Computed values

crystal & space group & system & method & result \\
\hline
Mo6RhAg & Pm-3 & - & r²SCAN+D3(BJ)-ATM & electronic density of states near the Fermi level (within about 0.2 eV) 1.117 states/eV per atom \\
TaIrRhZn & I$\bar{4}$m2 & -0.75% uniaxial strain parallel to [001] & OFR2 & electronic density of states near the Fermi level (within about 0.2 eV) 0.283 states/eV per atom; average electron speed at the Fermi level 7.131 10⁵ m/s; strain energy per atom 0.348 meV per atom; uniaxial stress (+ tensile, − compressive) -1.321 GPa \\
VFeB$_{2}$ & Amm2 & under 10 GPa & r²SCAN+rVV10 & electronic density of states near the Fermi level (within about 0.2 eV) 0.425 states/eV per atom; average electron speed at the Fermi level 3.426 10⁵ m/s; spin polarisation in the vicinity of the Fermi level -4.27 %; maximum local spin moment 1.952 Bohr magnetons \\
yttrium platinum borocarbide & I4/mmm & - & MS2 & electronic density of states near the Fermi level (within about 0.2 eV) 0.324 states/eV per atom \\